HfAgZn, (10-10) film, about 13 Å thick (on the ordered crystal's own axes) by optB88-vdW -> work function 4.4 eV
Ti2Co, film with its surfaces parallel to the (001) planes, slab thickness ca. 10 Å, Miller indices {100} referred to the underlying cubic lattice by WC -> work function 4.2 eV
Pt3Zn2, film with its surfaces parallel to the (0001) planes, approximately 11 Å thick, {111} in cubic notation, with nickel replacing the outermost platinum by SCAN+rVV10 -> work function 4.6 eV
In8Se, film with its surfaces parallel to the (100) planes, ~11 Å thick, outermost In replaced by Fe by HISS (remark: doubtful: this k-mesh is coarse for a metal) -> work function 4.5 eV